DFT results

Calculations on a Cl atom (bonded to Zr, and to Si of the surface; one of 2 alike) of intact adsorbed ZrCl4 on p(2×2) asymmetric-dimer phase of clean Si0.5Ge0.5(100) (θ = 0.82 nm⁻²) with r2SCAN ΔSCF on r2SCAN+rVV10 geometries (remark: not checked against measurements; one random arrangement of the alloy) yield an E_B(Cl 2p3/2) − E_B(Cl 2p3/2, Cl bonded to Zr in ZrCl4 gas) of -1.36 eV, a Cl 2p3/2 CLS in the initial-state approximation, relative to Cl bonded to Zr in isolated ZrCl4 molecules of 0.77 eV and an electronic relaxation part of the chlorine 2p3/2 XPS shift, referenced to Cl attached to Zr in ZrCl4 vapour of -2.13 eV.